{"compound": "ordered W0.5Mo0.5O3", "space_group": "Pmm2, orthorhombic", "system": "uniaxially strained by -1.5% along [100]", "method": "PBE", "d_max from W to its first coordination shell [angstrom]": 1.909, "average transverse strain [%]": 0.586}
{"compound": "Cd2Hg2S3Se", "space_group": "P3m1", "method": "PBE", "ΔHf [eV/atom]": -0.40}